HSE06-D3(BJ)//r²SCAN+rVV10 predicts that the reaction O-H* + NiCp2 → O-Ni(C5H5)* + CpH (NiCp2 = bis(cyclopentadienyl)nickel) at a full inhibitor layer of (dimethylamino)trimethylsilane (bound by SiMe3(NMe2) + H* → SiC3H9* + C2H7N; 0.7 per nm²) on SiOCH model surface of methylated a-SiO2 (2.8 Si-CH3/nm², 1.4 OH/nm²) (1.45 nm² periodic slab model) (remark: not checked against measurements; one patch of a glass that a learned potential made; the slab may have a lower form) has a transition-state energy (relative to the separated reactants) of 1.16 eV, an activation barrier (from the adsorbed state) of 1.82 eV, a shift of the transition-state energy by the inhibitor (inhibited less uninhibited surface, each at its best site) of 0.97 eV, a reaction energy (from the separated reactants to the adsorbed products) of 0.60 eV and a reaction energy (from the separated reactants to the separated products) of 0.77 eV.
rev-vdW-DF2//r²SCAN+rVV10 gives the reaction [C6H7N]* + HfCl4 → [C6H7N]·HfCl4 at a full inhibitor layer of aniline (bound by aniline → aniline*; 3.3 per nm²), less one molecule per cell, on amorphous HfO2 surface with 6.7 F atoms per nm² (1.19 nm² periodic slab model) (remark: not checked against measurements; one patch of a glass that a learned potential made; the slab has a lower form) a transition-state energy (relative to the separated reactants) of -0.09 eV, an activation barrier (from the adsorbed state) of 0.93 eV, a reaction energy (from the separated reactants to the adsorbed products) of -0.51 eV and a reaction energy (from the separated reactants to the separated products) of 0.54 eV.
transition-state theory on rev-vdW-DF2//r²SCAN+rVV10 predicts that (cyclopentadienyl)tris(dimethylamido)hafnium adsorbed on (0001)-oriented β-Si3N4 surface functionalized with chlorine at 6.0 atoms/nm² and NH at 6.0 groups/nm² (1.50 nm² slab cell, gas phase at 10 Pa) (remark: not checked against measurements) has a log10 of the equilibrium fractional coverage by the intact molecule, ignoring reactions (250 °C) of -10.6.
optB88-vdW//r²SCAN+rVV10 predicts that the reaction Mo(NtBu)2(NMe2)2 → Mo(NtBu)2(NMe2)* + NMe2* (Mo(NtBu)2(NMe2)2 = bis(tert-butylimido)bis(dimethylamido)molybdenum) at a full inhibitor layer of butanethiol (bound by BuSH → C4H9S* + ½ H2; 6.1 per nm²), less one molecule per cell, on clean W(110) surface (1.48 nm² periodic slab model) (remark: not checked against measurements; a surface atom is drawn up, over an unknown barrier; from a constrained structure, not a true saddle; the reference layer relaxed to a lower form) has a transition-state energy (relative to the separated reactants) of 5.50 eV, an activation barrier (from the adsorbed state) of 6.55 eV and a shift of the transition-state energy by the inhibitor (inhibited less uninhibited surface, each at its best site) of 10.30 eV.
transition-state theory on r²SCAN+rVV10 gives SiH3(NSi2H6) adsorbed on a full inhibitor layer of butanethiol (bound by BuSH → C4H9S* + ½ H2; 5.6 per nm²) on pristine (100) surface of TiN (1.78 nm² slab cell, gas phase at 10 Pa) (remark: not checked against measurements; the reference layer relaxed to a lower form; with estimated vibrations) a log10 of the equilibrium fractional coverage by the intact molecule, ignoring reactions (250 °C) of -9.8.
transition-state theory on r²SCAN+rVV10 gives the reaction [C5H14NSi]* + Ru(EtCp)(NC4H4) → EtCp* + [C5H14NSi]Ru(NC4H4)* (Ru(EtCp)(NC4H4) = (ethylcyclopentadienyl)(pyrrolyl)ruthenium) at a full inhibitor layer of (dimethylamino)trimethylsilane (bound by SiMe3(NMe2) → SiC5H14N* + ½ H2; 1.9 per nm²) on bare Ru(0001) (1.57 nm² cell, gas at 10 Pa) (remark: not checked against measurements; from a constrained structure, not a true saddle; with estimated vibrations) a log10 of the prefactor of the reaction from the adsorbed state in s⁻¹ (250 °C) of 12.9.
rev-vdW-DF2//r²SCAN+rVV10 gives TiI4 adsorbed on a full inhibitor layer of butanethiol (bound by BuSH → C4H9S* + ½ H2; 6.1 per nm²), less one molecule per cell, on bare Cu(111) (1.48 nm² cell) (remark: not checked against measurements) a molecular adsorption energy (negative if bound) of -0.77 eV.
ωB97M-V//r²SCAN+rVV10 predicts that the reaction SiH2Cl2 → SiH2Cl* + Cl* (with one of the surface's OH pulled off it and onto the Si, so that the unit has no bond to the surface) on amorphous Al2O3 surface with an OH density of 7.2 nm⁻² (1.11 nm² periodic slab model) (remark: not checked against measurements; a product has no bond to the surface, and might desorb; one patch of a glass that a learned potential made; other bonds change too; the slab has a lower form) has a reaction energy (from the separated reactants to the adsorbed products) of -1.04 eV.